DFT results

| compound | system | theory | remark | result |
|---|---|---|---|---|
| bilayer of GaSe-type Ga2SSe (Se-Ga-Ga-S from the bottom) on ZrS2 in AbC BaaB stacking | stacking written from the bottom layer up, anion sites capitalized, lattice mismatch fully accommodated by strain | rev-vdW-DF2 | not checked against measurements | electrostatic potential jump from the vacuum below to the vacuum above -242.0 mV; rigid-layer shear mode frequency 12.2 cm^-1; wavenumber of the rigid-layer breathing mode 32.4 cm^-1 |
| antiparallel bilayer of H-WTe2 on GaS in AbbA CbC stacking | stacking written from the bottom layer up, anion sites capitalized, lattice mismatch fully accommodated by strain | HSE06-D3(BJ) on r2SCAN+rVV10 geometries | not checked against measurements | electrostatic potential jump from the vacuum below to the vacuum above -29.3 mV |
| bilayer of PtSSe (Se-Pt-S from the bottom) on GaS midway between AbbA BaC and AbbA CbA stacking | stacking written from the bottom layer up, anion sites capitalized, lattice mismatch fully accommodated by strain | rev-vdW-DF2 | not checked against measurements | electrostatic potential jump from the vacuum below to the vacuum above -809.0 mV |
| HfSe2-supported HfSSe layer (S-Hf-Se upward) in AbC BaC registry | stacking written from the bottom layer up, anion sites capitalized, lattice mismatch fully accommodated by strain | rev-vdW-DF2 | not checked against measurements | electrostatic potential jump from the vacuum below to the vacuum above -67.4 mV; rigid-layer shear mode frequency 11.8 cm^-1; wavenumber of the rigid-layer breathing mode 28.1 cm^-1 |
| WSSe/WSSe bilayer (AbA BcB, bottom layer Se-W-S, top layer S-W-Se, both read upward) | ε_biaxial = +4%, registry given bottom first, anions in caps | HSE06-D3(BJ) on r2SCAN+rVV10 geometries | not checked against measurements | electrostatic potential jump from the vacuum below to the vacuum above -67.2 mV |
| CdI2-type ZnBr2 layer stacked antiparallel on SnS2 in the AbC BaC configuration | stacking written from the bottom layer up, anion sites capitalized, lattice mismatch fully accommodated by strain | rev-vdW-DF2 | not checked against measurements | electrostatic potential jump from the vacuum below to the vacuum above 116.2 mV; rigid-layer shear mode frequency 15.6 cm^-1; wavenumber of the rigid-layer breathing mode 30.3 cm^-1 |
| SnS2-supported PtSSe layer (S-Pt-Se bottom to top) in the registry halfway between AbC AbC and AbC BcA | stacking written from the bottom layer up, anion sites capitalized, lattice mismatch fully accommodated by strain | rev-vdW-DF2 | not checked against measurements | electrostatic potential jump from the vacuum below to the vacuum above 618.6 mV |
| ZrS2-supported ZrSSe layer (Se-Zr-S upward) in AbC AcB registry | stacking written from the bottom layer up, anion sites capitalized, lattice mismatch fully accommodated by strain | HSE06-D3(BJ) on r2SCAN+rVV10 geometries | not checked against measurements | electrostatic potential jump from the vacuum below to the vacuum above 76.4 mV |
| bilayer of GaSe-type GaInSe2 (Se-Ga-In-Se from the bottom) in AbbA BccB stacking | site letters run upward through the stack, cations lowercase and anions uppercase | rev-vdW-DF2 | not checked against measurements | electrostatic potential jump from the vacuum below to the vacuum above -394.9 mV; rigid-layer shear mode frequency 13.4 cm^-1; wavenumber of the rigid-layer breathing mode 23.7 cm^-1 |
| an antiparallel bilayer of CdI2 in AbC AcB stacking | sites lettered from the bottom, anions in capitals | HSE06-D3(BJ) on r2SCAN+rVV10 geometries | not checked against measurements | electrostatic potential jump from the vacuum below to the vacuum above 3.2 mV |